First-principles data

formula; space group; system; theory; shortest Zr–Se bond length, q = +2 [Å]; Δr(Zr) from the lattice site, q = +2 [Å]; shortest Zr–Se bond length, q = +1 [Å]; Δr(Zr) from the lattice site, q = +1 [Å]; shortest Zr–Se bond length, q = 0 [Å]; Δr(Zr) from the lattice site, q = 0 [Å]
MgZnSe2; P-4m2; Zr on Zn's site, an ordered alloy; DD-RSH-CAM; 2.53; 0.01; 2.59; 0.01; 2.66; 0.01